## ordered GeSe0.25Te0.75 (space group No. 12)
PBEsol results
formation energy from the elements: -0.1 eV atom⁻¹